a SnS-type SnGeSSe monolayer with Ge and S on top and Sn and Se on the bottom (uniform polarization reversal, lattice kept fixed, s = all-atom arc length along the path) was studied in r2SCAN+rVV10 (remark: not checked against measurements), where its polar displacement of the metal atoms along the armchair direction at s = 1.6 Å equals -0.44 Å, its polar displacement of the metal atoms along the armchair direction at s = 1.78 Å equals -0.53 Å and its polar displacement of the metal atoms along the armchair direction at s = 1.99 Å equals -0.60 Å.